When a (010) slab of ordered In₀.₄Ga₀.₂Al₀.₄P (space group #8) (6.0 Å thick layer) is calculated with WC, the VBM depth below vacuum is 5.44 eV. When a (010) slab of Al₂AsN (space group #8) (3.6 Å thick layer) is calculated with GGA-PBEsol, the VBM depth below vacuum is 5.61 eV. When a (010) slab of ordered In₀.₆Ga₀.₄P₀.₆As₀.₄ (space group #44) (4.0 Å thick layer) is calculated with PBE0, the VBM depth below vacuum is 5.87 eV. When a (112̄0) slab of NaYS₂ (space group #166) (6.0 Å thick layer) is calculated with GGA-PBE, the VBM depth below vacuum is 4.56 eV. We ran HSE on a (100) slab of BiCuSeO (space group #129) (3.9 Å thick layer) and found that its VBM depth below vacuum is 4.19 eV. We ran r²SCAN on a (112̄0) slab of Y₃In₂N₅ (space group #166) (5.2 Å thick layer) and found that its VBM depth below vacuum is 3.48 eV. When a two-dimensional (2D) nanosheet of SnPtS₂Se₂ (space group #6) (2-layer stack) is calculated with PBE+D3(BJ) (remark: doubtful), the VBM depth below vacuum is 5.92 eV. We ran GGA-PBE on a (010) slab of ordered Cd₀.₂₅Hg₀.₂₅Zn₀.₅S (space group #8) (3.9 Å thick layer) and found that its VBM depth below vacuum is 6.01 eV. We ran PBE+D4 on a (101̄0) slab of 2H-SiC (16.0 Å thick hydrogen-passivated film) and found that its VBM depth below vacuum is 4.94 eV. We ran GGA-PBE on a (112̄0) slab of ordered Ge₀.₂₅Si₀.₇₅ (space group #156) (7.7 Å thick hydrogen-passivated film) and found that its VBM depth below vacuum is 4.76 eV. We ran rev-vdW-DF2 on a (112̄0) slab of ordered In₀.₅Al₀.₅Bi (space group #166) (4.3 Å thick layer) and found that its VBM depth below vacuum is 4.49 eV. We ran PBEsol+D3(BJ) on a (112̄0) slab of ordered InP₀.₂As₀.₂Sb₀.₆ (space group #160) (6.7 Å thick layer) and found that its VBM depth below vacuum is 4.72 eV. When a two-dimensional (2D) nanosheet of gray As (space group #166) (1L) is calculated with HSE, the VBM depth below vacuum is 5.73 eV. We ran WC on a (010) slab of diaspore (HAlO₂) (7.1 Å thick layer) and found that its VBM depth below vacuum is 6.59 eV. We ran DFT-LDA on a two-dimensional (2D) nanosheet of ordered Sn₀.₅Ge₀.₅Se (space group #26) (1L) (remark: doubtful) and found that its VBM depth below vacuum is 4.57 eV. We ran GGA-PBEsol on a (112̄0) slab of CdZn₂SSe₂ (space group #156) (10.1 Å thick layer) and found that its VBM depth below vacuum is 5.76 eV. Experiment gives BaO (Fm-3m) an ionisation energy of 5 eV (photoemission threshold). When a (110) slab of rock-salt BaO (space group #225) (7.8 Å thick layer) is calculated with GGA-PBE, the VBM depth below vacuum is 2.73 eV. When the (11-20) surface of MgCdSSe (space group P3m1) (12.5 Å film) is calculated with GGA-PBEsol, the VBM depth below vacuum is 5.96 eV. When a two-dimensional (2D) nanosheet of BiInSe₃ (space group #11) (1L) is calculated with PBE+D3(BJ), the VBM depth below vacuum is 5.71 eV. We ran DFT-LDA on a (0001) slab of ilmenite-type LiNbO₃ (space group #148) (18.5 Å thick layer) and found that its VBM depth below vacuum is 7.00 eV. When a (112̄0) slab of CsLiS (space group #194) (8.5 Å thick layer) is calculated with r²SCAN, the VBM depth below vacuum is 3.78 eV. As measured, SnS2 (P-3m1) has an ionisation energy of 6.44 eV (single crystal, 300 K, slight surface contamination, possible band bending, XPS). We ran PBEsol+D3 on a sheet of 2H-SnS2 (space group P-3m1) (3 layers) and found that its VBM depth below vacuum is 6.55 eV. We ran GGA-PBEsol on a (112̄0) slab of ordered CdS₀.₅Se₀.₅ (space group #156) (8.4 Å thick layer) and found that its VBM depth below vacuum is 5.98 eV. When a (001) slab of Pb₃Se₂Te (space group #71) (13.2 Å thick layer) is calculated with r²SCAN, the VBM depth below vacuum is 4.79 eV.